Relaxed structures from a DFT study of interstitial Ni in Zn2SnO4 (P4122)

They can include metastable forms and reference structures, such as a clean host or a free molecule. Learned potentials proposed many of the starting structures, and made any amorphous part.

A periodic cell (NiO64Sn16Zn32, charge +4), relaxed in DD-RSH-CAM with forces of up to 0.15 eV/Å left:
113
Lattice="6.133 6.133 -8.6148 6.133 -6.133 -8.6148 -6.133 6.133 -8.6148" pbc="T T T"
Zn 4.732 6.119 -23.692
O 4.532 3.214 -21.608
Zn 6.237 4.766 -21.637
O 7.834 3.169 -21.499
O 4.57 6.009 -21.511
Zn 4.569 7.681 -20.43
O 6.473 4.574 -19.628
Sn 7.713 3.018 -19.455
O 9.114 1.534 -19.291
O 6.253 1.609 -19.343
O 2.895 1.637 -19.224
O 2.873 7.68 -19.24
O 2.992 4.555 -19.119
Zn 4.96 4.676 -18.686
O 7.734 2.92 -17.384
O 7.746 0.058 -17.308
Zn 6.228 1.325 -17.275
O 1.79 3.242 -17.257
O 4.334 5.929 -17.259
O 1.551 8.989 -17.294
O 1.552 0.144 -17.236
O 4.588 0.142 -17.223
O 10.659 0.057 -17.151
Sn 3.071 1.427 -17.229
Sn 9.204 1.442 -17.227
O 4.349 3.24 -17.204
Ni 3.071 4.586 -17.229
O 1.805 5.926 -17.201
Sn 3.066 7.614 -17.231
Zn 7.673 4.574 -16.176
Zn 1.167 4.651 -15.797
O 3.146 4.554 -15.342
O 9.29 1.532 -15.164
O 3.243 1.637 -15.234
O 6.054 1.612 -15.223
O 3.266 7.68 -15.221
Zn 4.788 -0.007 -15.105
O -0.115 1.61 -15.115
Sn 4.711 3.073 -15.102
O -0.088 7.679 -15.143
Sn -1.439 9.182 -15.053
Sn -1.578 3.017 -15.005
O 6.008 4.577 -15.047
Zn -1.539 6.166 -15.007
Zn 4.794 6.176 -15.014
O -0.084 10.678 -15.031
O -0.333 4.572 -14.829
Zn 1.554 1.558 -14.026
Zn 7.662 1.558 -13.996
Zn 1.57 7.679 -14.029
O 4.624 -2.942 -13.052
O 4.474 3.237 -13.096
Sn 3.138 -1.456 -12.965
Sn 9.221 -1.444 -12.987
O 4.616 -0.074 -13.02
O -1.697 3.17 -12.96
O 4.524 6.028 -12.999
Zn 6.156 -1.407 -12.942
O 1.673 -0.075 -12.944
Sn 3.048 4.689 -12.857
Zn 6.115 4.725 -12.903
O 1.568 6.011 -12.94
O -1.667 6.059 -12.9
O 7.795 -2.897 -12.75
O 7.746 -0.104 -12.844
O 1.605 3.213 -12.849
O 7.648 3.192 -12.789
Zn -0.096 4.768 -12.822
Zn 4.567 1.526 -11.86
Zn -1.548 7.692 -11.817
O 3.034 -1.619 -10.921
O 2.91 4.534 -10.858
O 6.263 -1.557 -10.796
Zn 1.547 0.032 -10.836
Zn 7.476 0.044 -10.828
Sn 1.443 3.048 -10.789
O -3.254 4.529 -10.816
O 0.088 4.543 -10.812
O 6.185 4.547 -10.789
Zn 1.406 6.118 -10.766
Sn 7.56 -3.06 -10.746
O 0.093 1.544 -10.7
O 2.944 1.59 -10.677
O 6.194 1.565 -10.672
Sn 7.544 3.066 -10.748
O 6.218 -4.522 -10.621
Zn 4.597 -1.557 -9.668
Zn -1.553 4.584 -9.717
Zn 4.551 4.572 -9.664
O 1.567 0.085 -8.687
O 1.615 2.926 -8.738
Zn 6.043 -4.81 -8.569
Sn 3.068 1.433 -8.615
Zn 0.111 1.498 -8.612
Zn 6.027 1.5 -8.617
O 4.54 -3.211 -8.46
O 4.572 0.086 -8.541
O -1.547 2.854 -8.547
O 4.523 2.926 -8.49
Zn 1.587 4.574 -7.566
Zn -4.575 4.586 -7.511
O -0.057 1.565 -6.558
O 3.194 1.591 -6.552
Sn -1.404 3.069 -6.479
O -2.874 4.529 -6.413
O -0.046 4.549 -6.441
O 3.229 4.535 -6.371
O 3.104 -1.619 -6.308
Zn 1.57 1.526 -5.371
Sn 3 -1.453 -4.265
O 1.521 -0.074 -4.209
Zn -1.526 1.557 -3.232
Zn 1.35 -0.008 -2.124

A periodic cell (NiO64Sn16Zn32, charge +4), relaxed in DD-RSH-CAM with forces of up to 0.13 eV/Å left:
113
Lattice="6.133 6.133 -8.6148 6.133 -6.133 -8.6148 -6.133 6.133 -8.6148" pbc="T T T"
Zn 4.729 6.137 -23.686
O 6.046 4.577 -23.615
O 4.55 3.199 -21.587
Zn 6.206 4.763 -21.579
O 4.579 6.045 -21.581
O 7.83 3.177 -21.466
Sn 3.098 4.694 -21.541
Zn 4.581 7.665 -20.452
O 6.361 4.556 -19.535
Sn 7.712 3.07 -19.422
O 3.045 4.456 -19.387
O 9.067 1.544 -19.29
O 2.95 1.622 -19.259
O 6.099 1.777 -19.311
O 2.833 7.67 -19.224
Zn 4.848 3.572 -19.017
O 7.731 2.923 -17.36
O 1.552 0.118 -17.273
O 7.721 0.084 -17.317
O 1.743 3.058 -17.319
Ni 3.123 4.639 -17.275
O 4.452 6.205 -17.253
O 1.537 9.111 -17.311
O 4.588 0.119 -17.182
O 10.67 0.078 -17.152
Sn 3.07 1.396 -17.22
Zn 6.197 1.365 -17.217
Sn 9.2 1.447 -17.23
O 1.72 6.169 -17.191
Sn 3.068 7.822 -17.229
O 4.422 3.046 -17.144
Zn 7.637 4.599 -16.19
Zn 1.327 3.774 -15.552
O 9.32 1.54 -15.176
O 3.193 1.631 -15.19
O 6.052 1.616 -15.169
O -0.02 1.71 -15.154
O -0.063 7.723 -15.15
O 3.297 7.677 -15.232
Zn 4.772 0.02 -15.065
Sn 4.7 3.073 -15.061
O 3.13 4.498 -15.073
Zn -1.436 6.15 -15.089
Sn -1.439 9.207 -15.056
O 3.238 -1.59 -14.983
O 9.358 -1.599 -14.956
O 6.089 -1.541 -15.041
O 5.972 4.62 -15.048
O -0.234 4.543 -14.921
Zn 4.857 6.256 -14.854
Zn 7.677 1.568 -14.02
Zn 1.551 7.674 -13.996
Zn 1.566 1.479 -13.938
O 4.615 -2.925 -13.035
Zn 6.167 -1.417 -12.962
O 4.608 -0.07 -12.983
O -1.69 3.163 -12.992
O 4.511 3.234 -13.039
O -1.632 6.002 -13.002
Sn 3.131 -1.444 -12.919
O 1.639 -0.097 -12.855
O 7.743 -0.085 -12.903
O 1.578 3.214 -12.865
Zn -0.063 4.733 -12.874
Sn 3.042 4.696 -12.911
Zn 6.105 4.721 -12.882
O 1.559 6.048 -12.873
O 4.526 6.053 -12.93
O 7.756 -2.9 -12.802
O 7.651 3.197 -12.803
Zn 4.527 1.56 -11.851
Zn -1.595 7.569 -11.945
Zn 7.396 0.13 -10.988
O 3.031 -1.604 -10.88
O -3.235 4.536 -10.861
O 2.913 4.538 -10.881
Sn 7.579 -3.06 -10.785
O 6.307 -1.512 -10.782
Zn 1.422 0.027 -10.759
Sn 1.441 3.078 -10.782
Sn 7.525 3.118 -10.763
O 0.093 4.587 -10.835
O 6.182 4.591 -10.801
Zn 1.423 6.132 -10.769
O 6.224 -4.515 -10.668
O 0.064 1.599 -10.686
O 2.911 1.603 -10.669
O 6.175 1.623 -10.675
Zn 4.63 -1.535 -9.653
Zn -1.535 4.645 -9.734
Zn 4.543 4.59 -9.678
O 1.569 0.118 -8.669
O 1.607 2.951 -8.728
Zn 6.07 -4.782 -8.618
O 4.573 0.115 -8.558
Zn 0.097 1.502 -8.597
Sn 3.07 1.462 -8.612
Zn 6.04 1.507 -8.619
O 4.537 -3.211 -8.489
O -1.541 2.987 -8.527
O 4.531 2.95 -8.495
Zn -4.594 4.643 -7.487
Zn 1.595 4.595 -7.548
O 3.224 1.598 -6.555
O -0.047 1.622 -6.543
Sn -1.391 3.123 -6.461
Sn 4.561 -3.087 -6.423
O 3.11 -1.618 -6.353
Zn 1.6 1.558 -5.376
Sn 3.001 -1.466 -4.315
O 1.541 -0.075 -4.24
Zn -1.538 1.577 -3.207
Zn 1.369 0.013 -2.158

A periodic cell (NiO64Sn16Zn32, charge +3, net moment 1 μB), relaxed in DD-RSH-CAM:
113
Lattice="6.133 6.133 -8.6148 6.133 -6.133 -8.6148 -6.133 6.133 -8.6148" pbc="T T T"
Zn 4.723 6.108 -23.687
O 4.552 3.193 -21.631
Sn 3.088 4.67 -21.559
Zn 6.227 4.749 -21.644
O 4.581 6.01 -21.552
O 7.822 3.165 -21.493
Zn 4.576 7.666 -20.449
O 6.448 4.566 -19.615
Sn 7.7 3.017 -19.448
O 2.986 4.54 -19.433
O 9.111 1.539 -19.291
O 6.249 1.603 -19.341
O 2.88 7.677 -19.252
O 2.905 1.628 -19.245
Zn 4.875 4.646 -18.736
O 7.731 2.912 -17.381
Zn 6.215 1.334 -17.269
O 1.771 3.203 -17.297
O 4.364 5.976 -17.274
O 1.558 8.995 -17.303
O 1.558 0.144 -17.243
O 4.576 0.144 -17.222
O 10.661 0.053 -17.158
Sn 3.067 1.446 -17.233
Sn 9.2 1.43 -17.233
O 4.364 3.203 -17.169
Ni 3.068 4.599 -17.233
O 1.771 5.977 -17.192
Sn 3.067 7.615 -17.233
Zn 7.656 4.565 -16.175
Zn 1.258 4.642 -15.732
O 9.29 1.539 -15.175
O 3.229 1.627 -15.222
O 6.045 1.602 -15.215
O 3.255 7.676 -15.213
Zn 4.773 -0.012 -15.112
O -0.114 1.604 -15.125
Sn 4.701 3.066 -15.058
O -0.09 7.67 -15.148
Sn -1.443 9.178 -15.066
Sn -1.565 3.018 -15.017
O 3.149 4.54 -15.033
O 6.008 4.568 -15.032
Zn -1.531 6.155 -15.016
Zn 4.773 6.161 -14.986
O -0.081 10.669 -15.048
O -0.314 4.567 -14.851
Zn 1.546 1.548 -14.019
Zn 7.658 1.544 -14.004
Zn 1.558 7.665 -14.017
O 4.607 -2.952 -13.06
Sn 3.132 -1.463 -12.962
Zn 6.16 -1.417 -12.965
O 4.608 -0.09 -13.022
O -1.688 3.165 -12.973
O 4.513 3.199 -13.038
O 4.535 6.024 -12.961
O 1.663 -0.09 -12.942
O 7.732 -0.108 -12.89
Sn 3.046 4.67 -12.907
Zn 6.108 4.716 -12.885
O -1.661 6.043 -12.91
O 1.553 6.01 -12.914
O 7.754 -2.934 -12.813
O 1.582 3.192 -12.836
O 7.66 3.182 -12.791
Zn -0.093 4.749 -12.822
Zn 4.576 1.518 -11.858
Zn -1.544 7.681 -11.832
O 3.025 -1.627 -10.917
Zn 7.495 0.028 -10.865
O 2.91 4.519 -10.876
Sn 7.567 -3.066 -10.793
O 6.259 -1.565 -10.819
Zn 1.533 0.022 -10.835
Sn 1.444 3.045 -10.785
Sn 7.548 3.056 -10.75
O -3.247 4.521 -10.827
O 0.083 4.536 -10.804
O 6.197 4.541 -10.777
Zn 1.412 6.108 -10.779
O 0.091 1.537 -10.703
O 6.206 1.549 -10.671
O 2.94 1.575 -10.676
O 6.222 -4.531 -10.636
Zn 4.611 -1.568 -9.676
Zn -1.556 4.587 -9.71
Zn 4.546 4.563 -9.678
O 1.567 0.073 -8.688
O 1.612 2.911 -8.736
O 1.606 6.186 -8.693
Zn 6.052 -4.8 -8.583
Sn 3.067 1.421 -8.618
Zn 0.086 1.456 -8.62
Zn 6.048 1.455 -8.616
O 4.537 -3.221 -8.47
O 4.567 0.072 -8.548
O -1.556 2.862 -8.549
O 4.523 2.911 -8.5
Zn 1.588 4.563 -7.558
Zn -4.575 4.588 -7.526
O -0.071 1.549 -6.565
O 3.195 1.575 -6.56
Sn -1.413 3.056 -6.487
O -0.063 4.54 -6.459
O -2.885 4.521 -6.41
O 3.224 4.519 -6.36
O 3.109 -1.627 -6.32
Zn 1.558 1.518 -5.379
Sn 3.002 -1.463 -4.274
O 1.526 -0.09 -4.214
Zn -1.523 1.544 -3.233
Zn 1.362 -0.012 -2.124

A periodic cell (NiO64Sn16Zn32, charge +2, net moment 2 μB), relaxed in DD-RSH-CAM:
113
Lattice="6.133 6.133 -8.6148 6.133 -6.133 -8.6148 -6.133 6.133 -8.6148" pbc="T T T"
Zn 4.723 6.107 -23.689
O 4.554 3.193 -21.63
Zn 6.218 4.748 -21.632
O 4.582 6.015 -21.551
O 7.816 3.169 -21.49
Sn 3.096 4.67 -21.529
Zn 4.573 7.668 -20.444
O 6.435 4.564 -19.601
O 6.255 1.596 -19.352
Sn 7.695 3.016 -19.448
O 2.997 4.533 -19.397
O 9.11 1.54 -19.292
O 2.91 1.604 -19.258
O 2.887 7.698 -19.261
Zn 4.913 4.672 -18.627
O 7.736 2.916 -17.382
O 1.561 0.125 -17.25
O 7.728 0.062 -17.304
Zn 6.184 1.368 -17.27
O 1.686 3.087 -17.307
O 4.471 6.104 -17.257
O 1.568 9.028 -17.309
O 4.574 0.125 -17.215
O 10.672 0.062 -17.162
Sn 3.068 1.444 -17.233
Sn 9.2 1.427 -17.233
O 4.448 3.085 -17.158
Ni 3.069 4.596 -17.232
O 1.665 6.103 -17.21
Sn 3.067 7.617 -17.233
Zn 7.663 4.565 -16.173
Zn 1.218 4.66 -15.848
O 9.29 1.54 -15.174
O 3.224 1.602 -15.207
O 6.056 1.585 -15.186
O 3.248 7.697 -15.205
Zn 4.772 -0.014 -15.109
O -0.12 1.597 -15.114
Sn 4.701 3.05 -15.08
O 3.137 4.532 -15.069
O -0.099 7.675 -15.128
Sn -1.444 9.182 -15.071
O 9.354 -1.61 -14.96
Sn -1.561 3.016 -15.017
O 6.012 4.559 -15.04
Zn -1.53 6.157 -15.014
Zn 4.771 6.157 -15.034
O -0.081 10.672 -15.041
O -0.301 4.564 -14.866
Zn 1.55 1.548 -14.023
Zn 7.659 1.532 -13.989
Zn 1.561 7.667 -14.023
O 4.605 -2.95 -13.057
O 4.507 3.201 -13.056
Sn 3.131 -1.463 -12.963
O 4.608 -0.092 -13.009
O -1.682 3.169 -12.976
O 4.528 6.021 -12.991
Zn 6.163 -1.415 -12.948
O 1.658 -0.092 -12.936
O 7.739 -0.111 -12.859
Sn 3.037 4.669 -12.937
Zn 6.104 4.718 -12.903
O -1.656 6.041 -12.915
O 1.553 6.015 -12.914
O 7.76 -2.932 -12.795
O 1.579 3.193 -12.837
O 7.662 3.183 -12.794
Zn -0.083 4.748 -12.834
Zn 4.582 1.528 -11.861
Zn -1.548 7.682 -11.828
O 3.02 -1.627 -10.916
O 2.914 4.523 -10.892
Sn 7.566 -3.083 -10.771
O 6.255 -1.574 -10.81
Zn 1.533 0.024 -10.837
Zn 7.497 0.024 -10.816
Sn 1.446 3.049 -10.781
O -3.247 4.526 -10.834
O 0.083 4.538 -10.81
O 6.191 4.544 -10.795
Zn 1.411 6.107 -10.777
O 6.211 -4.548 -10.665
O 0.101 1.541 -10.723
O 2.943 1.579 -10.678
O 6.201 1.557 -10.681
Sn 7.543 3.059 -10.749
Zn 4.603 -1.568 -9.678
Zn -1.558 4.587 -9.702
Zn 4.551 4.564 -9.682
O 1.579 0.067 -8.694
O 1.605 2.91 -8.735
Zn 6.083 -4.766 -8.582
Zn 0.033 1.39 -8.639
Sn 3.067 1.431 -8.618
Zn 6.101 1.389 -8.597
O 4.532 -3.217 -8.469
O 4.556 0.066 -8.542
O -1.566 2.895 -8.542
O 4.53 2.91 -8.501
Zn 1.583 4.565 -7.555
Zn -4.573 4.587 -7.534
O -0.066 1.557 -6.555
O 3.191 1.579 -6.559
Sn -1.408 3.059 -6.488
O -2.884 4.525 -6.402
O -0.056 4.544 -6.441
O 3.114 -1.627 -6.32
Zn 1.553 1.528 -5.376
Sn 3.003 -1.463 -4.273
O 1.527 -0.091 -4.227
Zn -1.525 1.532 -3.247
Zn 1.362 -0.014 -2.127

A periodic cell (NiO64Sn16Zn32, charge +1, net moment 1 μB), relaxed in DD-RSH-CAM with forces of up to 0.21 eV/Å left:
113
Lattice="6.133 6.133 -8.6148 6.133 -6.133 -8.6148 -6.133 6.133 -8.6148" pbc="T T T"
Zn 4.734 6.171 -23.677
O 4.513 3.213 -21.625
O 4.54 6.054 -21.591
Zn 6.117 4.742 -21.537
O 7.697 3.201 -21.448
O 2.934 4.53 -19.487
Sn 7.549 3.05 -19.399
O 6.199 4.543 -19.444
O 2.93 1.587 -19.271
O 6.209 1.561 -19.333
O 9.051 1.592 -19.283
O 2.958 7.729 -19.269
Zn 4.587 4.582 -18.288
O 1.59 0.085 -17.277
O 7.707 0.086 -17.278
O 1.612 2.875 -17.329
O 7.723 2.932 -17.345
O 1.813 6.044 -17.301
O 1.652 9.087 -17.327
O 4.57 0.075 -17.167
O 10.681 0.093 -17.174
Zn 0.001 1.38 -17.228
Sn 3.093 1.427 -17.223
Zn 6.137 1.393 -17.224
Sn 9.185 1.442 -17.229
O 4.6 6.22 -17.162
Sn 3.115 7.567 -17.22
Zn -0.002 8.02 -17.199
O 4.547 2.926 -17.102
Ni -0.017 5.703 -17.026
Zn 1.765 4.374 -16.078
O 3.215 1.593 -15.168
O 9.35 1.611 -15.181
O -0.083 4.633 -15.162
O 3.193 7.725 -15.178
Zn 4.745 -0.009 -15.058
O 6.07 1.548 -15.114
O -0.082 1.62 -15.13
Sn -1.44 3.106 -15.11
Zn 4.789 6.119 -15.067
O -0.139 7.769 -15.135
O 3.199 -1.587 -14.972
O 9.292 -1.569 -14.955
Sn 4.733 3.032 -15.048
O 6.077 4.532 -15.001
Zn -1.525 6.221 -14.985
Sn -1.516 9.25 -15.039
O -0.118 10.702 -15.039
O 3.288 4.524 -14.926
Zn 7.709 1.543 -14.002
Zn 1.553 1.551 -13.991
Zn 1.533 7.683 -14.003
O -1.543 3.242 -13.057
O 4.518 -2.925 -13.01
O 4.57 3.193 -12.998
O 4.575 6.037 -12.952
O -1.576 6.054 -12.964
Sn 3.04 -1.449 -12.937
Zn 6.119 -1.394 -12.906
Sn 9.185 -1.438 -12.908
O 1.561 -0.088 -12.883
O 4.54 -0.095 -12.944
Sn -3.054 4.678 -12.914
Sn 3.094 4.682 -12.893
Zn 6.152 4.734 -12.908
Zn 0.012 4.753 -12.921
O 1.59 6.034 -12.893
O 7.706 -2.914 -12.799
O 7.704 -0.077 -12.847
O 1.602 3.223 -12.831
O 7.758 3.19 -12.812
Zn -1.524 1.568 -11.875
Zn 4.597 1.542 -11.819
Zn -1.564 7.694 -11.826
Zn 4.58 7.68 -11.843
O 2.866 -1.602 -10.905
O -3.166 4.537 -10.873
O 2.933 4.547 -10.862
Sn 7.583 -3.064 -10.756
O 6.219 -1.562 -10.779
Zn 1.354 -0.003 -10.768
Zn 7.585 0.022 -10.785
Sn 1.452 3.069 -10.777
Sn 7.638 3.075 -10.785
O 6.249 4.537 -10.794
O 0.098 4.558 -10.824
Zn 1.396 6.132 -10.771
O 6.223 -4.548 -10.714
O 0.089 1.594 -10.739
O 2.93 1.602 -10.661
O 6.249 1.595 -10.64
Zn 4.459 -1.699 -9.799
Zn -1.521 4.577 -9.677
Zn 4.579 4.629 -9.709
O 1.518 0.103 -8.671
O 1.57 2.942 -8.725
O 4.28 -0.078 -8.565
Zn -0.007 1.427 -8.613
Sn 3.004 1.452 -8.619
O 4.529 -3.235 -8.53
O -1.576 2.927 -8.493
O 4.476 2.965 -8.494
Zn 1.553 -1.54 -7.555
Zn -4.58 4.628 -7.506
Zn 1.516 4.588 -7.537
O 3.169 1.612 -6.564
O -0.095 1.584 -6.481
Sn -1.459 3.062 -6.44
O -0.101 4.547 -6.39
O 3.202 -1.578 -6.343
Zn 1.518 1.559 -5.344
O 1.596 -0.095 -4.241
Zn 1.401 0.006 -2.149

A periodic cell (NiO64Sn16Zn32), relaxed in DD-RSH-CAM with forces of up to 0.18 eV/Å left:
113
Lattice="6.133 6.133 -8.6148 6.133 -6.133 -8.6148 -6.133 6.133 -8.6148" pbc="T T T"
Zn 4.734 6.173 -23.667
O 6.026 4.593 -23.632
O 4.528 3.231 -21.631
O 4.544 6.056 -21.574
Sn 3.06 4.697 -21.513
Zn 6.129 4.743 -21.534
O 7.725 3.198 -21.437
O 2.928 4.509 -19.47
Sn 7.594 3.065 -19.389
O 6.229 4.553 -19.436
O 2.951 1.552 -19.306
O 6.233 1.582 -19.336
O 9.073 1.595 -19.278
O 2.929 7.774 -19.294
Zn 4.598 4.575 -18.316
O 1.637 2.726 -17.394
O 1.452 6.444 -17.45
O 1.576 9.135 -17.353
O 7.736 0.087 -17.29
Sn 3.125 1.345 -17.262
O 7.721 2.926 -17.339
O 4.617 0.04 -17.182
O 10.7 0.111 -17.169
Zn 0.023 1.376 -17.215
Zn 6.165 1.385 -17.245
Sn 9.208 1.462 -17.232
O 4.5 6.218 -17.194
Sn 3.038 7.618 -17.248
O 4.537 2.913 -17.111
Zn 2.077 4.123 -16.193
Ni 0.513 5.603 -16.173
Zn 1.54 10.72 -16.13
O 3.226 1.585 -15.194
O 9.335 1.597 -15.175
O 3.179 7.739 -15.204
Zn 4.747 -0.035 -15.064
O 6.093 1.514 -15.127
O -0.093 1.63 -15.115
Sn -1.49 3.095 -15.065
Zn 4.763 6.107 -15.091
O -0.155 7.762 -15.113
Sn -1.484 9.257 -15.065
O 3.206 -1.594 -14.97
O 9.311 -1.561 -14.955
Sn 4.785 3.005 -15.042
O 6.097 4.529 -15.023
O 3.414 4.5 -14.913
O -0.311 4.676 -14.875
Zn 1.557 1.542 -14.001
Zn 7.713 1.541 -13.977
Zn 1.525 7.653 -14.027
O 4.535 -2.943 -13.035
O 4.553 -0.104 -12.974
O -1.637 3.206 -13.016
O 4.577 3.179 -12.999
O 4.566 6.047 -12.963
Sn 3.066 -1.459 -12.921
Zn 6.124 -1.431 -12.926
O 1.58 -0.092 -12.878
O 7.7 -0.091 -12.853
Sn 3.094 4.675 -12.908
Zn 6.134 4.746 -12.92
Zn -0.024 4.809 -12.896
O 1.604 6.043 -12.859
O -1.641 6.082 -12.916
O 7.724 -2.933 -12.824
O 1.617 3.208 -12.839
O 7.715 3.205 -12.827
Zn 4.547 1.542 -11.863
Zn -1.567 1.568 -11.848
Zn -1.547 7.715 -11.832
O 2.933 -1.593 -10.872
O 2.931 4.54 -10.87
O -3.206 4.551 -10.868
Sn 7.59 -3.096 -10.786
O 6.22 -1.609 -10.839
Zn 1.394 0.006 -10.778
Zn 7.437 0.028 -10.809
O 6.179 1.647 -10.778
Sn 1.438 3.072 -10.794
Sn 7.58 3.093 -10.79
O 0.09 4.562 -10.839
O 6.213 4.575 -10.821
Zn 1.421 6.14 -10.773
O 6.218 -4.565 -10.727
O 0.077 1.588 -10.735
O 2.901 1.602 -10.677
Zn 4.61 -1.528 -9.669
Zn -1.542 4.554 -9.718
Zn 4.58 4.631 -9.705
O 1.541 0.104 -8.677
Zn 6.026 1.646 -8.717
O 1.563 2.951 -8.738
O -4.534 6.17 -8.667
O 4.511 0.151 -8.578
Zn -0.039 1.395 -8.643
Sn 3.012 1.478 -8.628
O 4.523 -3.183 -8.495
O -1.597 2.928 -8.524
O 4.486 2.991 -8.508
Zn 1.547 -1.541 -7.562
Zn 1.537 4.594 -7.541
O 3.144 1.644 -6.57
O -0.111 1.563 -6.526
Sn -1.467 3.051 -6.468
Zn 4.5 0.111 -6.353
O -0.092 4.523 -6.408
O 3.128 -1.58 -6.34
Zn 1.503 1.55 -5.374
Sn 3.041 -1.446 -4.291
O 1.558 -0.08 -4.255
Zn -1.549 1.548 -3.232
Zn 1.387 -0.001 -2.156

A periodic cell (NiO64Sn16Zn32, net moment 2 μB), relaxed in DD-RSH-CAM with forces of up to 0.13 eV/Å left:
113
Lattice="6.133 6.133 -8.6148 6.133 -6.133 -8.6148 -6.133 6.133 -8.6148" pbc="T T T"
Zn 4.736 6.15 -23.678
O 6.037 4.567 -23.635
O 4.536 3.212 -21.636
O 4.548 6.048 -21.584
Sn 3.063 4.688 -21.526
Zn 6.13 4.745 -21.534
O 7.719 3.207 -21.438
O 2.918 4.519 -19.477
Sn 7.582 3.068 -19.387
O 6.223 4.556 -19.438
O 2.938 1.564 -19.302
O 6.225 1.581 -19.327
O 9.065 1.599 -19.278
O 2.932 7.768 -19.304
Zn 4.595 4.589 -18.327
O 1.602 2.757 -17.396
O 1.496 6.426 -17.44
O 1.578 9.128 -17.356
O 1.587 0.049 -17.284
O 7.732 0.083 -17.288
Sn 3.113 1.349 -17.267
O 7.715 2.924 -17.337
Sn 3.068 7.646 -17.262
O 4.609 0.051 -17.178
O 10.695 0.106 -17.168
Zn 0.007 1.374 -17.217
Zn 6.163 1.381 -17.239
Sn 9.204 1.459 -17.23
O 4.507 6.226 -17.192
O 4.494 2.944 -17.103
Zn 2.13 4.081 -16.202
Zn 7.674 4.584 -16.172
Ni 0.496 5.601 -16.179
O 3.201 1.625 -15.203
O 9.321 1.582 -15.174
O 3.173 7.743 -15.21
Zn 4.75 -0.03 -15.071
O 6.084 1.522 -15.134
O -0.1 1.622 -15.116
Zn 4.765 6.125 -15.088
O -0.13 7.702 -15.13
Sn -1.463 9.226 -15.064
O 3.208 -1.585 -14.974
O 9.33 -1.581 -14.964
Sn 4.785 3.016 -15.038
Sn -1.514 3.065 -15.046
O 6.085 4.543 -15.022
O 3.383 4.534 -14.912
O -0.298 4.638 -14.873
Zn 1.545 1.546 -13.992
Zn 7.7 1.54 -13.98
Zn 1.542 7.694 -13.995
O 4.532 -2.934 -13.033
O 4.553 -0.095 -12.981
O -1.635 3.2 -13.004
O 4.566 3.193 -13.004
O 4.558 6.056 -12.967
Sn 3.062 -1.45 -12.926
Zn 6.123 -1.418 -12.929
O 1.578 -0.087 -12.877
O 7.702 -0.094 -12.867
Sn 3.088 4.687 -12.888
Zn -0.033 4.789 -12.867
Zn 6.127 4.756 -12.921
O 1.589 6.045 -12.879
O -1.637 6.072 -12.91
O 7.716 -2.928 -12.838
O 1.611 3.215 -12.831
O 7.707 3.209 -12.829
Zn 4.553 1.548 -11.87
Zn -1.555 1.554 -11.847
Zn -1.551 7.711 -11.823
Zn 4.578 7.687 -11.848
O 2.924 -1.587 -10.876
O 2.927 4.548 -10.858
O -3.211 4.557 -10.864
Sn 7.578 -3.092 -10.808
O 6.22 -1.591 -10.815
Zn 1.39 0.004 -10.779
Zn 7.47 0.034 -10.832
O 6.192 1.637 -10.78
Sn 1.444 3.068 -10.782
Sn 7.585 3.094 -10.795
O 0.094 4.563 -10.828
O 6.212 4.571 -10.824
Zn 1.414 6.141 -10.767
O 6.208 -4.559 -10.725
O 0.085 1.583 -10.725
O 2.919 1.594 -10.672
Zn 4.566 -1.548 -9.706
Zn -1.541 4.567 -9.715
Zn 4.579 4.631 -9.705
O 1.566 0.093 -8.675
Zn 6.042 1.674 -8.747
O 1.581 2.933 -8.729
O 4.566 0.124 -8.566
Zn -0.017 1.394 -8.632
Sn 3.041 1.459 -8.629
O 4.521 -3.174 -8.485
O -1.581 2.944 -8.523
O 4.504 2.976 -8.509
Zn -4.586 4.591 -7.521
Zn 1.547 4.584 -7.54
O 3.157 1.627 -6.57
O -0.106 1.569 -6.527
Sn -1.461 3.059 -6.467
O -0.086 4.533 -6.409
O 3.136 -1.578 -6.337
Zn 4.463 0.093 -6.324
Zn 1.502 1.55 -5.375
Sn 3.038 -1.453 -4.285
O 1.561 -0.08 -4.253
Zn 1.375 0.005 -2.156
